First-principles data

| formula | space group | case | theory | theoretical E_gap [eV] |
|---|---|---|---|---|
| FeRhCoGa | No. 216 | (110) facet, 8.2 Å film | HSE06 | 0.00 |
| perovskite zinc metagermanate | No. 62 | (001) facet, 10.0 Å film | HSE06 | 3.15 |
| TaAu5 | P-62m | (10-10) surface, 8.5 Å film | r²SCAN | 0.00 |
| Y2Pt6P | No. 166 | (0001) facet, 17.0 Å film | r²SCAN | 0.00 |